DFT results

Compound & Symmetry & Case & expt. & Functional & Remark & Result \\
\hline
TaWNb2Co6Al6 & I4mm & - & - & DFT-PBEsol & - & atomic volume 13.5 A^3/atom \\
Heusler MnCo2Ge & - & Al substitutional on Mn, 25% Al substitution & - & WC & - & DOS within ~0.4 eV of EF 0.394 states/eV per atom; spin polarization ratio near the Fermi energy 49.21 %; total magnetic moment per cell 16.04 Bohr magnetons; maximum local spin moment 2.918 Bohr magnetons \\
Ca3SeC3 & P-6m2 & (11-20)-oriented surface, thickness t = 10.1 Å & - & DFT-PBEsol & - & ionization potential (IP) 3.31 eV \\
Hg5SeTe4 & I-4 & (100)-oriented surface, thickness t = 5.1 Å & - & DFT-r2SCAN & - & EA 3.46 eV \\
Cd3ZnS2Se2 & P3m1 & Cl substituting for Se (next to 4 Cd), 1 in 8 & - & DFT-r2SCAN & - & unit cell dimension a 4.154 Å; lattice parameter c 13.86 Å; mean distance between the dopant and its 4 nearest neighbours 2.765 Å; ΔV/V (per-atom volumes) 1.100 % \\
Pd5Se & C2/m & (010)-oriented surface, thickness t = 8.7 Å & - & DFT (LDA) & doubtful: it includes the strain energy of another functional's geometry & surface formation energy 1.53 J/m2 \\
Y2Nb2C3 & C2/m & (001)-oriented surface, thickness t = 10.9 Å & - & v2-sregTM & - & DOS within ~0.2 eV of EF 0.482 states/eV per atom \\
CaZnGe & P31m & neutral Ca-on-Ge antisite (3-fold site), 27-site supercell & - & HSE12s & - & DOS within ~0.4 eV of EF 0.217 states/eV per atom \\
Nb4NiP & P4/mcc & (101)-oriented surface, thickness t = 3.8 Å & - & PET-OMat-S (machine-learned potential) & - & surface formation energy 2.09 J/m2 \\
PtAgCu6 & P4/mmm & neutral Pt-on-Ag antisite, 32 atoms per supercell, pure elements as reference & - & rev-vdW-DF2 & doubtful: it includes the strain energy of another functional's geometry & E_form -0.97 eV \\
Cu6SeS3Cl4 & R3 & - & - & DFT-r2SCAN & - & formation energy referenced to the I213 phases of Cu3Se2Cl2 and Cu3S2Cl2 -0.442 meV per atom \\
K2CdSbH & P2_1/m & (010)-oriented surface, thickness t = 7.2 Å & - & DFT-HSE06 & - & calculated minimum direct band gap 1.844 eV \\
HfZrSn & Pnma & - & - & MACE-MPA-0 (machine-learned potential) & - & lowest ω_opt(Γ) (< 0 if imaginary) 45.57 cm^-1 \\
Ba3RhC3N3 & P6_3/m & (0001)-oriented surface, thickness t = 5.7 Å & - & vdW-DF-cx & - & ionization potential (IP) 1.29 eV \\
HfTa3C2As2 & P3m1 & neutral C vacancy defect (next to 3 Hf and 3 Ta), 32 atoms per supercell, pure elements as reference & - & DFT-PBEsol & - & E_form 2.76 eV \\
TiGaF5 & C2/c & Sc substituting for Ti, 1 in 4 & - & DFT-r2SCAN & doubtful: it includes the strain energy of another functional's geometry & substitution energy -1.44 eV \\
Fr2AgF6 & Fm-3m & neutral Ag vacancy defect, 36 atoms per supercell, pure elements as reference & - & DFT-r2SCAN & doubtful & E_form 7.45 eV \\
InSbSnS & R3m & Mg substitutional on In, 1 in every 8 substituted & - & DFT-r2SCAN & doubtful & substitution energy -0.39 eV \\
HfZr2 & P-62m & Mn substitutional on Zr (next to 6 Hf and 6 Zr), 1 in every 24 substituted & - & PBEsol+DMFT & - & maximum long-time d-shell magnetic moment in the paramagnetic phase 3.823 Bohr magnetons; instantaneous d-shell moment (maximum over sites) 3.942 Bohr magnetons \\
Pd4Si & Fdd2 & - & - & r2SCAN+D3(BJ)-ATM & - & DOS within ~0.4 eV of EF 0.421 states/eV per atom \\
1T-SiTe2 & P-3m1 & Re substitutional on Si, 1 in every 9 substituted & - & DFT (LDA) & - & DOS within ~0.4 eV of EF 0.543 states/eV per atom \\
B20 RuGe & P2_13 & Cl substitutional on Ge, 25% Cl substitution & - & DFT-HSE06 & - & calculated energy gap between occupied and unoccupied states 0.000 eV; total magnetic moment per cell 0.999 Bohr magnetons; maximum local spin moment 0.322 Bohr magnetons \\
La2TiIr4Ge3 & C222 & Co substitutional on Ir (site 1 of 3), 1 in every 12 substituted & - & DFT-HSE06 & - & DOS within ~0.4 eV of EF 0.469 states/eV per atom \\
GeS2 & I-42d & - & a = 5.48, c = 9.14 Å (II) & DFT-r2SCAN & - & unit cell dimension a 5.680 Å; lattice parameter c 9.013 Å \\
Li3AcBi2 & P-3m1 & - & - & r2SCAN+SOC & doubtful: it includes the strain energy of another functional's geometry & heat of formation -0.86 eV atom⁻¹ \\
Ta4Mo3 & R-3m & (0001)-oriented surface, thickness t = 6.5 Å & - & EAM (force field) & - & surface formation energy 2.90 J/m2 \\
Pd6SiSb2 & P-62m & - & - & r2SCAN+SOC & doubtful: it includes the strain energy of another functional's geometry & heat of formation -0.53 eV atom⁻¹ \\
GeSi3 & P3m1 & neutral Si vacancy (site 4 of 6), 32-atom cell, Ge-rich & - & DFT-HSE06 & doubtful: it includes the strain energy of another functional's geometry & E_form 3.86 eV \\
WMo2Se2Te4 & P-6m2 & neutral Mo-on-W antisite, 36-site supercell & - & DD-RSH-CAM & - & calculated maximum gap around the Fermi energy 0.732 eV; calculated energy gap between occupied and unoccupied states 0.732 eV \\
Ta2VSi2 & P4/mbm & (100) surface, 6.4 Å film & - & PET-OMat-S (machine-learned potential) & - & surface formation energy 2.53 J/m2 \\
HMgOF & Pmn2_1 & - & - & SevenNet-0+D3(BJ) (machine-learned potential) & - & G_Hill 51.88 GPa; Hill-averaged Young's modulus 129.8 GPa; Poisson's ratio νH in the Hill approximation 0.251; polycrystalline P-wave velocity 7.407 km/s; transverse elastic wave velocity in the polycrystal 4.272 km/s; Debye temperature from elastic constants 683.8 K \\
YNi2Sb2 & P4/nmm & (100) surface, 6.5 Å film & - & r2SCAN+rVV10 & doubtful & DOS within ~0.2 eV of EF 0.514 states/eV per atom \\